Simulation summary

| Formula | Symmetry | Case | Theory | Remark | Result |
|---|---|---|---|---|---|
| amorphous 2:3:1 indium-gallium-zinc oxide | - | O atom (of a hydroxyl; neighbours Ga at 1.95 Å (which has 5 O), In at 2.18 Å (6 O), In at 2.51 Å (5 O); H at 0.982 Å; 0.98 Å from the defect) at interstitial H (charge -1; as a hydroxyl; nearest metals Ga at 2.5 Å, In at 2.6 Å, In at 2.7 Å, In at 3.0 Å and In at 3.2 Å) | r2SCAN | such values missed their lab check; a learned potential made the glass; it may ionize in a larger cell; metals trap two of the electrons, and in HSE06 such forms are almost never as stable as charge +1; the sign means little, as η is near 1 | ¹⁷O C_Q 5.84 MHz; electric field gradient asymmetry parameter 0.96 |
| glassy Ga2O3 | - | Ga atom (bonded to 4 O; 3.85 Å from the defect) at interstitial H (charge -1; as a hydroxyl; nearest metals Ga at 2.4 Å, Ga at 2.4 Å, Ga at 2.6 Å, Ga at 2.6 Å and Ga at 2.6 Å) | HSE06 on r²SCAN geometries | such values missed their lab check; a learned potential made the glass; metals trap two of the electrons; includes a lasting rearrangement of the glass | ⁷¹Ga quadrupole coupling constant (C_Q) -19.9 MHz |
| amorphous Sn-Zn oxide (Sn:Zn = 1:1) | - | - | r2SCAN | a learned potential made the glass | ⟨d(Sn–O)⟩ 2.081 Å; ⟨d(Zn–O)⟩ 2.031 Å |
| monoclinic ZrO2 | P21/c | Ti substitutional on Zr next to a Si substitutional on Zr, charge -1, spin 1/2, about C1 symmetry, nucleus: Zr with 7 O at 2.07 to 2.25 Å, 3.37 Å from the atom with the most spin | DD-PBE0 on HSE06 geometries | hardly checked against measurements for such a metal; the isotropic part lacks core polarization | Zr-91 spin-dipolar hyperfine constant A_dip (A∥ = A_iso + 2A_dip) 0.23 MHz |